Simulation summary

Calculations on the band of the symmetric Mo-N stretch of NH bonded to two Mo and N (mixed with the skeletal bend at NH bonded to two Mo and N; one mode per cell) at the reacting site after the step N2H4 → NHNH2* + H* (N2H4 dissociates at a bond to H) on clean Mo(110) (1.1 nm² cell) with rev-vdW-DF2 (remark: not checked against measurements; the product may have lower forms) yield a surface-normal component of the infrared intensity per cell of 0.2 km/mol. With r2SCAN+rVV10, we obtain for the band of the symmetric Mo-O stretch of O bonded to Hf and Mo (one mode per cell) at the reacting site after the step O-H* + MoO2Cl2 → O-MoO2Cl* + HCl on OH-covered monoclinic HfO2(-111) (2.3 terminal OH nm⁻², 2.3 bridging OH nm⁻²) (1.3 nm² cell) (remark: not checked against measurements; the product may have lower forms) a surface-normal component of the infrared intensity per cell of 63 km/mol. With DFT-PBEsol, we obtain for the band of the antisymmetric deformation of CH3 bonded to C (8 modes per cell) at the reacting site after the step SiH3(NiPr2) → SiH3* + NiPr2* on clean Ru(0001) (1.0 nm² cell) (remark: not checked against measurements; the product may have lower forms) a surface-normal component of the infrared intensity per cell of 13 km/mol. Calculations on the band of the antisymmetric C-H stretch of CH3 bonded to C (4 modes per cell) at the reacting site after the step ZnEt2 → ZnEt* + Et* on bare Ir(111) (1.0 nm² cell) with DFT-PBEsol (remark: not checked against measurements; the product may have lower forms) yield a surface-normal component of the infrared intensity per cell of 13 km/mol. With DFT-PBEsol, we obtain for the band of the rock of CH3 bonded to N (mixed with the rock of CH3 bonded to C; the higher in wavenumber of 2 such; 3 modes per cell) at the reacting site before the step O-H* + O-Hf(NEtMe)3* → (O)2Hf(NEtMe)2* + HNEtMe (earlier: Hf(NEtMe)4 binds at O-H and loses NEtMe as HNEtMe) on a-SiO2 (4.1 OH/nm²) (1.5 nm² cell) (remark: not checked against measurements; one small patch, and a learned potential made the glass; rough, from few k-points) a per-cell infrared absorption intensity summed over x and y in the surface plane of 190 km/mol. With r2SCAN+rVV10, we obtain for the band of the Si-H stretch of SiH bonded to three Si (mixed with the As-H stretch of AsH2 bonded to Si; 3 modes per cell) at the reacting site after the step AsH3(g) → AsH2* + H* (at two bonded surface atoms (bare Si and bare Si)) on (110)-oriented silicon with hydrogen surface termination outside the reaction site (1.3 nm² cell) (remark: not checked against measurements; the product may have lower forms) a surface-normal component of the infrared intensity per cell of 20 km/mol. Calculations on the band of the bend of OH bonded to two Al (mixed with the bend of OH bonded to two Al and Ru; the lower in wavenumber of 2 such; one mode per cell) at the reacting site after the step O-H* + Ru(EtCp)2 → O-Ru(EtCp)* + EtCpH on hydroxylated α-Al2O3(0001) (15.3 bridging OH/nm²) (1.4 nm² cell) with DFT-PBEsol (remark: not checked against measurements; the product may have lower forms; less sure, as it couples to atoms that were held; rough, from few k-points) yield a per-cell infrared absorption intensity summed over x and y in the surface plane of 66 km/mol. With r2SCAN+rVV10, we obtain for the band of the O-H stretch of hydrogen-bonded OH bonded to Si (the lower in wavenumber of 2 such; one mode per cell) at the reacting site after the step O-H* + Hf(NMe2)4 → O-Hf(NMe2)3* + HNMe2 on β-Si3N4(0001) functionalized with OH at 6.0/nm² and NH at 6.0/nm² (1.5 nm² cell) (remark: not checked against measurements; the product may have lower forms) a surface-normal component of the infrared intensity per cell of 4.6 km/mol. Calculations on the band of the antisymmetric C-H stretch of CH3 bonded to Si (the higher in wavenumber of 2 such; one mode per cell) at the reacting site after the step SiMe3(NMe2) → SiMe3* + NMe2* on bare h-La2O3(0001) (1.2 nm² cell) with rev-vdW-DF2 (remark: not checked against measurements; the product may have lower forms) yield a surface-normal component of the infrared intensity per cell of 0.0 km/mol. With DFT-PBEsol, we obtain for the band of the Ga-O stretch of OH bonded to Ga (mixed with the rock of CH3 bonded to Ga; the higher in wavenumber of 2 such; one mode per cell) at the reacting site before the step O-GaMe2* + H2O → O-GaMe(OH)* + CH4 (earlier: GaMe3 binds at O-H and loses Me as CH4) on amorphous InGaZnO4 with 6.9 OH per nm² (1.2 nm² cell) (remark: not checked against measurements; one small patch, and a learned potential made the glass; noisy force constants; rough, from few k-points) a per-cell infrared absorption intensity summed over x and y in the surface plane of 99 km/mol. With rev-vdW-DF2, we obtain for the band of the Mo-O stretch of O bonded to Mo and Si (mixed with the Si-O stretch of O bonded to Mo and Si; one mode per cell) at the reacting site after the step O-H* + MoO2Cl2 → O-MoO2Cl* + HCl on Si0.5Ge0.5(100) surface with OH on the dimer Si and H on the dimer Ge, in a zigzag pattern along each row (1.2 nm² cell) (remark: not checked against measurements; one random arrangement of the alloy; the product may have lower forms) a surface-normal component of the infrared intensity per cell of 110 km/mol.